DFT results

Compound & Symmetry & Case & Functional & Remark & Highest Γ-point phonon frequency [1/cm] \\
\hline
Ta3W2Ti & P3m1 & - & PET-MAD-S 1.6 (machine-learned potential) & without LO-TO splitting & 222 \\
V2Ru3Zn & P4/mmm & -1.6% uniaxial strain along [001] & GGA-PBEsol & without LO-TO splitting & 285 \\
ZrSnPtS6 & P3m1 & strained +1.5% in shear between [1-100] and [0001] & r2SCAN+D3(BJ) & without LO-TO splitting & 368 \\
Na2BiOF5 & I4mm & - & HSE06 hybrid DFT & without LO-TO splitting & 695 \\
Zr3AgZn2 & P4/mmm & +1.6% biaxial strain in (001), no Poisson relaxation & GGA-PBEsol & without LO-TO splitting & 174 \\
O & Cmcm & pressure: 6 GPa & DFT-LDA & without LO-TO splitting & 1624 \\
MgGeP2O8 & C2/m & uniaxial strain ∥ [001]: -1% & r2SCAN meta-GGA & without LO-TO splitting & 1253 \\
Ba2Sc2AsP & Imma & - & GGA-PBEsol & without LO-TO splitting & 302 \\
Ag2InBS4 & I-4 & - & PET-OMat-S (machine-learned potential) & without LO-TO splitting & 585 \\
SiGeO4 & Pnc2 & - & r2SCAN meta-GGA & without LO-TO splitting & 878 \\
CsKSn2O3 & C2 & - & r2SCAN meta-GGA & without LO-TO splitting & 668 \\
Cs2SnBrCl3I2 & Fmm2 & - & GGA-PBEsol & without LO-TO splitting & 273 \\
InAlS3 & R3c & uniaxial strain ∥ [0001]: -3% & r2SCAN meta-GGA & without LO-TO splitting & 381 \\
NaIrTe2 & P-3m1 & - & SG4 & without LO-TO splitting & 189 \\
PtAl7 & C2/m & - & GGA-PBEsol & without LO-TO splitting & 376 \\
Cu2HgSnTe4 & I-42m & - & r2SCAN meta-GGA & without LO-TO splitting & 187 \\